First-principles data

| formula | case | method | remark | result |
|---|---|---|---|---|
| low quartz (silica) | Sn_Si–Al_Si pair, total spin moment of 1 μB in the 0 charge state and 0 μB in the -1 charge state | HISS | the pair isn't bound at some charges; such barriers missed their lab check, and real ones can be far lower | ΔE_b for h⁺ capture (Marcus), initial charge state -1 0.09 eV |
| monoclinic hafnium oxide | Fe_i defect, total spin moment of 3 μB in the +1 charge state and 2 μB in the 0 charge state | r2SCAN | the carrier changes its orbital on the way; one vibration describes it poorly; such barriers missed their lab check, and real ones can be far lower | Marcus barrier for conduction-band electron capture by the +1 charge state 0.00 eV |
| 4H-silicon carbide | V_C–F_C pair, both defects at cubic (k) sites of the C sublattice, net magnetic moment 0 μB at q = +1 and 1 μB at q = 0, not the lowest-energy form but a metastable one at q = +1 | HISS | one vibration describes it poorly; such barriers missed their lab check, and real ones can be far lower | ΔE_b for h⁺ capture (Marcus), initial charge state 0 0.94 eV |
| beta-silicon nitride | H_i–V_N pair, N site with Si coordination number 3 and average bond distance 1.73 Å, supercell moment 0 μB for charge +2, 1 μB for charge +1 | r2SCAN | one charge is never the lowest (negative U); other motions may carry the capture; such barriers missed their lab check, and real ones can be far lower | Marcus barrier for conduction-band electron capture by the +2 charge state 0.79 eV |